Computed values

Formula	Space group	Method	Remark	Result	expt.
SrZnCdF6	P312	DFT-PBEsol	-	G_VRH 22.26 GPa; VRH Young's modulus 60.12 GPa; highest Γ-point phonon frequency of the simulation cell 420.8 cm^-1; ΔH_mix relative to SrZn2F6 (P-31m) and SrCd2F6 (P-31m) 5.848 meV/atom; Poisson's ratio (Hill) 0.350; longitudinal sound speed in the polycrystalline material 4.591 km s⁻¹	-
Ag2RhTi	I4/mmm	MACE-MPA-0 (machine-learned potential)	-	G_VRH 47.46 GPa; VRH Young's modulus 127.8 GPa; elastic constant C11 198.0 GPa; elastic constant C12 167.7 GPa; elastic constant C13 96.58 GPa; elastic constant C33 167.4 GPa	-
Cd2Ir	Fm-3m	PET-OMAD-S (machine-learned potential)	-	G_VRH 17.85 GPa; VRH Young's modulus 50.87 GPa; elastic constant C11 135.4 GPa; elastic constant C12 102.0 GPa; elastic constant C44 18.63 GPa; Poisson's ratio (Hill) 0.425	-
Co5NiTi	P4/mmm	EAM (force field)	doubtful: it relaxed to a cell whose proportions differ from the given one's by over 8%	G_VRH 46.39 GPa; VRH Young's modulus 125.3 GPa; elastic constant C11 182.4 GPa; elastic constant C12 124.2 GPa; elastic constant C13 126.4 GPa; elastic constant C33 147.5 GPa	-
ordered BaMgTe1.5Se0.5	Pm	SevenNet-l3i5 (machine-learned potential)	-	G_VRH 13.08 GPa; VRH Young's modulus 35.18 GPa; highest Γ-point phonon frequency of the simulation cell 203.2 cm^-1; ΔH_mix relative to BaMgTe2 (R3m) and BaMgSe2 (R3m) 5.788 meV/atom; Poisson's ratio (Hill) 0.345; longitudinal sound speed in the polycrystalline material 3.342 km s⁻¹	-
Cu2VMoGe4	P4mm	PET-OMAD-S (machine-learned potential)	-	G_VRH 70.74 GPa; VRH Young's modulus 183.4 GPa; elastic constant C11 224.3 GPa; elastic constant C12 148.8 GPa; elastic constant C13 98.07 GPa; elastic constant C33 218.5 GPa	-
Pb2GeSn	Pmm2	PET-OMAD-S (machine-learned potential)	-	G_VRH 12.70 GPa; VRH Young's modulus 34.16 GPa; Poisson's ratio (Hill) 0.345; longitudinal sound speed in the polycrystalline material 2.723 km s⁻¹; aggregate shear-wave velocity V_S 1.326 km s⁻¹; Debye temperature from elastic constants 135.8 K	-
Hf3ZrCN2	I4mm	MACE-MPA-0 (machine-learned potential)	-	G_VRH 129.6 GPa; VRH Young's modulus 324.5 GPa; elastic constant C11 423.4 GPa; elastic constant C12 130.3 GPa; elastic constant C13 129.1 GPa; elastic constant C33 349.3 GPa	-
Mg2LaTaO6	R-3	SevenNet-l3i5+D3(BJ) (machine-learned potential)	-	G_VRH 70.38 GPa; VRH Young's modulus 181.9 GPa; elastic constant C11 252.0 GPa; elastic constant C12 106.6 GPa; elastic constant C13 89.75 GPa; elastic constant C33 239.6 GPa	-
Ge7Si3C4	R3m	PET-MAD-S 1.6 (machine-learned potential)	-	G_VRH 66.32 GPa; VRH Young's modulus 164.5 GPa; elastic constant C11 182.6 GPa; elastic constant C12 40.56 GPa; elastic constant C13 66.22 GPa; elastic constant C33 262.2 GPa	-
scheelite-type MoSrO4	I41/a	DFT-r2SCAN	-	G_VRH 35.78 GPa; VRH Young's modulus 92.32 GPa; elastic constant C11 123.3 GPa; elastic constant C12 62.04 GPa; elastic constant C13 46.30 GPa; elastic constant C33 108.5 GPa	shear modulus = 36.37 GPa (298 K, Hill average from single-crystal elastic constants, ultrasonic pulse), Young's modulus = 87 GPa, C11 = 115.4 GPa (tetragonal), C12 = 62 GPa (tetragonal, single crystal, 298 K), C13 = 48 GPa (tetragonal, single crystal, 298 K), C33 = 104 GPa (tetragonal, single crystal, 298 K)
ordered Rb0.5Na0.5MgSb	P4mm	SG4	-	G_VRH 11.22 GPa; VRH Young's modulus 28.02 GPa; elastic constant C11 56.24 GPa; elastic constant C12 6.45 GPa; elastic constant C13 11.66 GPa	-
RhPt5	P-62m	DFT-PBEsol	-	G_VRH 70.94 GPa; VRH Young's modulus 196.5 GPa; elastic constant C11 458.4 GPa; elastic constant C12 217.6 GPa; elastic constant C13 202.1 GPa; elastic constant C33 403.9 GPa	-
SnRu	Pm-3m	PET-OMAD-S (machine-learned potential)	-	G_VRH 72.80 GPa; VRH Young's modulus 191.8 GPa; elastic constant C11 288.2 GPa; elastic constant C12 118.4 GPa; elastic constant C44 65.67 GPa; highest Γ-point phonon frequency of the simulation cell 218.1 cm^-1	-
Al4GaN2P3	I-4m2	DFT-PBEsol	-	G_VRH 58.63 GPa; VRH Young's modulus 150.2 GPa; elastic constant C11 208.6 GPa; elastic constant C12 64.23 GPa; elastic constant C13 90.75 GPa; elastic constant C33 133.6 GPa	-
Al2PtRu	P4/mmm	PET-MAD-S 1.6 (machine-learned potential)	-	G_VRH 112.2 GPa; VRH Young's modulus 282.1 GPa; elastic constant C11 342.2 GPa; elastic constant C12 115.7 GPa; elastic constant C13 133.7 GPa; elastic constant C33 295.1 GPa	-
Mo3Ta5	Im-3m	MACE-MPA-0 (machine-learned potential)	-	G_VRH 60.71 GPa; VRH Young's modulus 168.4 GPa; elastic constant C11 394.0 GPa; elastic constant C12 173.8 GPa; elastic constant C44 39.83 GPa; Poisson's ratio (Hill) 0.387	-
Pt2CoTi3Ge3	R32	PET-OMat-S (machine-learned potential)	-	G_VRH 69.39 GPa; VRH Young's modulus 182.2 GPa; highest Γ-point phonon frequency of the simulation cell 276.9 cm^-1; ΔH_mix relative to TiPtGe (P-6m2) and TiCoGe (P-6m2) -12.33 meV/atom; Poisson's ratio (Hill) 0.313; longitudinal sound speed in the polycrystalline material 5.049 km s⁻¹	-
SnIn2ZnSb4	I-42m	DFT-PBEsol	-	G_VRH 21.91 GPa; VRH Young's modulus 56.52 GPa; elastic constant C11 64.11 GPa; elastic constant C12 35.05 GPa; elastic constant C13 35.03 GPa; elastic constant C33 65.32 GPa	-
Hf2ZrLiN	P4/mmm	PET-OMat-S (machine-learned potential)	-	G_VRH 63.30 GPa; VRH Young's modulus 162.8 GPa; elastic constant C11 233.4 GPa; elastic constant C12 80.83 GPa; elastic constant C13 71.85 GPa; elastic constant C33 223.1 GPa	-
Pb3Si5	Pmm2	PET-MAD-S 1.6 (machine-learned potential)	-	G_VRH 24.65 GPa; VRH Young's modulus 64.64 GPa; highest Γ-point phonon frequency of the simulation cell 451.5 cm^-1; Poisson's ratio (Hill) 0.311; longitudinal sound speed in the polycrystalline material 3.921 km s⁻¹; aggregate shear-wave velocity V_S 2.053 km s⁻¹	-
W2Cr	C2/m	PET-OMat-S (machine-learned potential)	-	G_VRH 121.2 GPa; VRH Young's modulus 315.8 GPa; Poisson's ratio (Hill) 0.302; longitudinal sound speed in the polycrystalline material 5.215 km s⁻¹; aggregate shear-wave velocity V_S 2.775 km s⁻¹; Debye temperature from elastic constants 376.4 K	-
In8PAs3Sb4	R3m	PET-MAD-S 1.6 (machine-learned potential)	-	G_VRH 22.94 GPa; VRH Young's modulus 59.58 GPa; elastic constant C11 83.59 GPa; elastic constant C12 33.42 GPa; elastic constant C13 29.21 GPa; elastic constant C33 92.61 GPa	-
GaAlBi2	I-42d	DFT-PBEsol	-	G_VRH 21.44 GPa; VRH Young's modulus 55.05 GPa; elastic constant C11 62.19 GPa; elastic constant C12 32.56 GPa; elastic constant C13 32.64 GPa; elastic constant C33 62.12 GPa	-
RbCsS	R-3m	DFT-PBEsol	-	G_VRH 7.14 GPa; VRH Young's modulus 18.72 GPa; elastic constant C11 25.22 GPa; elastic constant C12 11.44 GPa; elastic constant C13 12.69 GPa	-
AgBa2LiAs2	P-6m2	PET-MAD-S 1.6 (machine-learned potential)	-	G_VRH 31.42 GPa; VRH Young's modulus 75.87 GPa; elastic constant C11 94.63 GPa; elastic constant C12 22.45 GPa; elastic constant C13 22.01 GPa; elastic constant C33 70.28 GPa	-
MgTiF6	Fm-3m	DFT-PBEsol	-	G_VRH 41.07 GPa; VRH Young's modulus 105.4 GPa; elastic constant C11 198.0 GPa; elastic constant C12 22.16 GPa; elastic constant C44 23.29 GPa	-
MgCu2SiO4	C2/m	DFT-PBEsol	-	G_VRH 73.66 GPa; VRH Young's modulus 190.6 GPa; Poisson's ratio (Hill) 0.294; longitudinal sound speed in the polycrystalline material 7.117 km s⁻¹; aggregate shear-wave velocity V_S 3.845 km s⁻¹	-
LuLiSTe	P3m1	MACE-MPA-0 (machine-learned potential)	-	G_VRH 18.01 GPa; VRH Young's modulus 46.96 GPa; elastic constant C11 81.61 GPa; elastic constant C12 28.07 GPa; elastic constant C13 21.86 GPa; elastic constant C33 58.65 GPa	-
ordered KAgSe0.5Te0.5	P-6m2	DFT-PBEsol	-	G_VRH 15.99 GPa; VRH Young's modulus 40.56 GPa; elastic constant C11 82.22 GPa; elastic constant C12 42.11 GPa; elastic constant C13 12.00 GPa; elastic constant C33 25.39 GPa	-
GaB3PAs3	Cm	PET-OMat-S (machine-learned potential)	-	G_VRH 83.81 GPa; VRH Young's modulus 200.3 GPa; Poisson's ratio (Hill) 0.195; empirically estimated Vickers hardness 12.65 GPa; longitudinal sound speed in the polycrystalline material 6.791 km s⁻¹; aggregate shear-wave velocity V_S 4.179 km s⁻¹	-
ZnBa2AsSb	P21/m	DFT-PBEsol	-	G_VRH 14.98 GPa; VRH Young's modulus 38.48 GPa; Poisson's ratio (Hill) 0.284; longitudinal sound speed in the polycrystalline material 3.063 km s⁻¹; aggregate shear-wave velocity V_S 1.682 km s⁻¹; Debye temperature from elastic constants 172.9 K	-